Simulation summary

- amorphous Ga-Zn oxide (Ga:Zn = 1:5), O atom (bonded to 1 Ga and 2 Zn; 3.37 Å from the defect) at an O vacancy (charge +2; the missing O was bonded to 1 Ga and 2 Zn; nearest metals Zn at 2.2 Å, Zn at 2.3 Å, Ga at 2.7 Å, Ga at 3.1 Å and Zn at 3.3 Å): r²SCAN (remark: not checked against measurements; a learned potential made the glass; includes a lasting rearrangement of the glass; without the cell's charged background, about 0.2 eV higher per unit of positive charge; with the core hole its sign may differ) O 1s binding energy shift in the initial-state approximation, relative to the O mean in the pristine film 0.08 eV, O 1s BE shift (initial state only, same atom, defective minus pristine) 0.18 eV
- ClF₃ adsorbed on germanium (100)-(2×1) with one OH and one H on every dimer, the OH groups lined up on the same side of the row, coverage 0.78 per nm², reacted: split into FCl (unbound) and 2 × F (on Ge), 2 Cl-F bonds opened: HSE06-D3//r2SCAN+rVV10 (remark: not checked against measurements; other products may be lower) reaction energy for chemisorption from the gas, with reaction at the surface (negative = exothermic) -5.14 eV
- SiO₂ with an underlying Si₃N₄ layer, interstitial O (charge 0; 2.4 Å into the amorphous Si3N4 from the interface; nearest its centre are O at 0.0 Å, Si at 1.6 Å and Si at 1.6 Å) in a stack: PBEsol on HSE06 geometries (remark: atoms' shifts narrowly missed their lab check; one small model of the interface; atoms move off their sites) defect-induced N 1s core-level binding-energy shift without final-state effects, for an individual atom 3.0 Å from the defect centre 0.21 eV, defect-induced N 1s core-level binding-energy shift without final-state effects, for an individual atom 3.1 Å from the defect centre -0.02 eV, defect-induced O 1s core-level binding-energy shift without final-state effects, for an individual atom 3.2 Å from the defect centre -0.05 eV, defect-induced Si 2p core-level binding-energy shift without final-state effects, for an individual atom 3.2 Å from the defect centre 0.11 eV, defect-induced Si 2p XPS binding energy shift in the initial-state approximation for the one atom of the lower-valued of 2 types located 3.3 Å from the center of the defect -0.09 eV, change in Si 2p binding energy on introducing the defect (initial-state model, single atom, higher in value of 2 kinds of site 3.3 Å from the defect centre) 0.08 eV
- monoclinic zirconium(IV) oxide [P2₁/c], interstitial Zr, total magnetization (μB): 0 for q = +4, 1 for q = +3: HSE06 + one-dimensional multiphonon theory (remark: an unsure charge correction; from an extrapolated curve; other routes probably dominate; such values missed their lab check badly, and real capture can be far faster) direct NMP electron capture cross section, 300 K, charge state +4 2.8e-20 cm², direct NMP electron capture cross section, 150 K, charge state +4 1.4e-20 cm², direct NMP electron capture cross section, 450 K, charge state +4 1e-19 cm², electron capture coefficient C_n at room temperature by direct multiphonon capture, initial charge state +4 1.9e-13 cm³/s, thermal activation energy of σ_n near 300 K, electron capture at q = +4 0.06 eV
- [Al(C₆H₄O₂)₃]3- in aqueous media, octahedral, singlet, ligand bound by 6 phenolic O; ligand, in any protonation state: catecholate: B3LYP-D4/C-PCM with no outer waters bond length Al–O(phenolic) 1.922 Å
- atomic F adsorbed on Si-terminated IrSi(011) (axes b < a < c) precovered with 5.1 F per nm², surface cell area 1.57 nm²: r2SCAN+rVV10//rev-vdW-DF2 (remark: the same calculation in rev-vdW-DF2 missed its lab check on clean surfaces; the surface itself rearranges; the layer rearranges into a higher form than its reference, and a lower one may exist; an adsorbed state may be short-lived) adsorbate binding energy (negative = attractive) -3.77 eV, adsorption energy relative to that on the clean surface (positive = destabilized) 1.72 eV
- gallium monoarsenide, Sn-on-Ga substitution neighboring a vacant As site, charge +2, atom: As with 3 Ga at 2.44 to 2.48 Å and 1 Sn at 2.70 Å, 2.7 Å from the defect: r²SCAN ground-state Bader charge of As -0.67 e, shift in the QTAIM atomic charge of As from its value in the defect-free crystal 0.00 e
- clean (100) surface of silicon with buckled dimers in a p(2×2) arrangement, one impact of a neutral 50 eV Xe atom, normally incident on a substrate at 0 K, aimed 0.1 Å off the outermost silicon atom, along a line 0.10 Å from top-layer silicon and 1.82 Å from silicon 1.4 Å beneath the top, when the projectile experiences its largest force: r2SCAN+rVV10 on r2SCAN geometries (remark: not checked against measurements; one trajectory, not a mean) potential energy change ΔE_pot from the resting slab and far-off projectile 8.27 eV